With MS2, we obtain for NbHfC2 (R3m, no. 160) a density of states within about 0.2 eV of the Fermi energy of 0.510 states/eV per atom and an average Fermi velocity of 3.059 10⁵ m/s.

Calculations on ZnIr2Zr (P4/mmm, no. 123) with vdW-DF2 yield a density of states within about 0.2 eV of the Fermi energy of 0.254 states/eV per atom.

With r²SCAN, we obtain for Nb3Co2Ga3 (P-62m) a density of states within about 0.2 eV of the Fermi energy of 0.307 states/eV per atom, a spin polarization near EF of -19.66 % and a maximum atom-resolved spin moment of 1.093 Bohr magnetons.

With r²SCAN, we obtain for ZrCuPdAl (F-43m) a density of states within about 0.2 eV of the Fermi energy of 0.385 states/eV per atom, an average Fermi velocity of 4.654 10⁵ m/s, an isotropically averaged Drude plasma energy of 3.823 eV and a direction-averaged ρλ of 17.36 10⁻¹⁶ Ω m².

With r²SCAN, we obtain for Al3Zn2CuY3 (P-62m, no. 189) a density of states within about 0.2 eV of the Fermi energy of 0.485 states/eV per atom.

With LDA (VWN), we obtain for InNi2IrB (P4/mmm, no. 123) a density of states within about 0.2 eV of the Fermi energy of 0.522 states/eV per atom.

With optB88-vdW, we obtain for NbTaRu2N4 (P3m1, no. 156) a density of states within about 0.2 eV of the Fermi energy of 0.476 states/eV per atom.

Calculations on PdTa2 (I4/mcm, no. 140) with HSE12 yield a density of states within about 0.2 eV of the Fermi energy of 0.620 states/eV per atom.

Calculations on Ag2SbTe (P-6m2, no. 187) with mBEEF yield a density of states within about 0.2 eV of the Fermi energy of 0.470 states/eV per atom.

With rMS-RPBEl, we obtain for SnTi2Mg (P4/mmm, no. 123) a density of states within about 0.2 eV of the Fermi energy of 0.952 states/eV per atom and an average Fermi velocity of 3.192 10⁵ m/s.

With r²SCAN, we obtain for AlPtO2 (R-3m, no. 166) a density of states within about 0.2 eV of the Fermi energy of 0.128 states/eV per atom.

With HSE, we obtain for Lu4P3Sb (Cmmm, no. 65) a density of states within about 0.2 eV of the Fermi energy of 0.071 states/eV per atom.